{"formula": "Ni2ZrSi2", "sg": "I4/mmm, tetragonal", "xc": "mBEEF", "remark": "doubtful: it includes the strain energy of another functional's geometry", "formation energy [eV per atom]": -0.8}
{"formula": "TiFe2Ga", "sg": "Fm-3m", "xc": "DFT-PBEsol", "density of states N(E) averaged over approximately E_F ± 0.2 eV [states/eV per atom]": 0.879, "mean carrier speed at the Fermi energy [10⁵ m/s]": 1.971, "spin polarization P close to the Fermi level [%]": -79.13, "highest spin magnetic moment among all atomic sites [Bohr magnetons]": 0.571}
{"formula": "CoFe4Si", "sg": "P4/mmm, tetragonal", "xc": "HISS", "density of states N(E) averaged over approximately E_F ± 0.2 eV [states/eV per atom]": 0.213, "spin polarization P close to the Fermi level [%]": -3.82, "highest spin magnetic moment among all atomic sites [Bohr magnetons]": 3.241}
{"formula": "CoLaGeN", "sg": "P4/nmm, tetragonal", "xc": "DFT-PBEsol", "remark": "without LO-TO splitting", "highest Γ-point phonon frequency [cm-1]": 597}
{"formula": "CuNiCo", "sg": "P4mm, tetragonal", "xc": "DFT (r2SCAN)", "remark": "without LO-TO splitting", "highest Γ-point phonon frequency [cm-1]": 286}
{"formula": "Ruddlesden-Popper dibarium stannate", "sg": "I4/mmm, tetragonal", "xc": "r²SCANh", "calculated max. energy gap near E_F [eV]": 4.373, "calculated occupied-unoccupied gap [eV]": 4.373}
{"formula": "Cr4MoNb", "sg": "F-43m, cubic", "case": "substitutional W impurity at the Mo site, substituted fraction x = 1/4", "xc": "BLYP", "remark": "doubtful: it includes the strain energy of another functional's geometry", "substitution energy E_sub [eV]": -0.1}
{"formula": "Cu4Ag5", "sg": "I4/mmm, tetragonal", "xc": "DFT (r2SCAN)", "unit-cell edge length a [angstrom]": 2.856, "c lattice constant [angstrom]": 32.45}
{"formula": "Al5GaN5P", "sg": "R3, rhombohedral", "case": "substitutional As impurity at the N site (site 2 of 3), substituted fraction x = 1/10", "xc": "GW (G0W0 from HSE06)", "calculated max. energy gap near E_F [eV]": 2.859, "calculated occupied-unoccupied gap [eV]": 2.859}
{"formula": "V3Ag2S6Se", "sg": "P-62m, hexagonal", "xc": "SevenNet-0 (machine-learned potential)", "remark": "without LO-TO splitting", "highest Γ-point phonon frequency [cm-1]": 400}
{"formula": "AgCoY2(110) surface", "sg": "P4/mmm, tetragonal", "case": "7.1 Å thin film", "xc": "DFT-PBEsol", "average nearest-neighbor distance ⟨d_NN⟩ [angstrom]": 2.831, "slab thickness between the outermost nuclei [angstrom]": 4.801, "separation of the closest pair of atoms [angstrom]": 2.619}
{"formula": "Al4PAs3", "sg": "P3m1", "case": "(11-20) surface, 7.9 Å film", "xc": "SCAN+rVV10", "ionization potential (IP) [eV]": 5.9}
{"formula": "TiCs2P2", "sg": "Ibam, orthorhombic", "case": "neutral Cs-site vacancy, 30-atom cell, chemical potentials of the pure elements", "xc": "vdW-DF2", "remark": "doubtful: it includes the strain energy of another functional's geometry", "formation energy [eV]": 1.5}
{"formula": "Ga2PdY2(010) surface", "sg": "C2/m, monoclinic", "case": "8.6 Å thin film", "xc": "hybrid DFT (HSE06)", "remark": "doubtful: it includes the strain energy of another functional's geometry", "surface energy per unit area [J/m^2]": 1.4}
{"formula": "ordered PdSi2.5Ge0.5P2", "sg": "P1, triclinic", "xc": "HISS", "average volume per atom [Å3/atom]": 17}
{"formula": "CuBiSeTe", "sg": "R-3m", "case": "sheet, 2 layers", "xc": "r²SCAN+D3(BJ)", "EA [eV]": 4.5}
{"formula": "Hg2Zn6SeS7", "sg": "Cm", "case": "close pair", "xc": "DFT-PBEsol", "pairwise interaction energy ΔE_int (positive = repulsive) [eV]": 0.072}
{"formula": "ordered Hg0.5Zn0.5Se0.5Te0.5(100) surface", "sg": "Pmn2_1, orthorhombic", "case": "8.5 Å thin film", "xc": "hybrid DFT (HSE06)", "calculated E_g [eV]": 1.9}
{"formula": "ordered Ge0.2Si0.8", "sg": "I4_1/amd, tetragonal", "xc": "DFT-PBEsol", "average volume per atom [Å3/atom]": 21}
{"formula": "Pt5Al", "sg": "P4/mmm", "case": "(101) surface, 10.8 Å film", "xc": "r²SCAN+rVV10+SOC", "vacuum work function [eV]": 5.3}
{"formula": "Ni7Zr2", "sg": "C2/m, monoclinic", "xc": "DFT (r2SCAN)", "calculated E_g [eV]": 0.0}
{"formula": "cadmium tin diphosphide chalcopyrite", "case": "substitutional Br impurity at the P site, substituted fraction x = 1/16", "xc": "HISS", "calculated max. energy gap near E_F [eV]": 1.016, "calculated occupied-unoccupied gap [eV]": 1.016, "expt.": "undoped CdSnP2 (I-42d): band gap = 1.23 eV (77 K, direct, A transition, photoluminescence)"}
{"formula": "palladium monotelluride(11-20) surface", "sg": "R3m, rhombohedral", "case": "16.6 Å thin film", "xc": "r²SCAN+rVV10", "remark": "doubtful: it includes the strain energy of another functional's geometry", "surface energy per unit area [J/m^2]": 0.7}
{"formula": "SnY4SbS2", "sg": "P2/m, monoclinic", "xc": "DFT-PBEsol", "formation energy [eV per atom]": -1.5}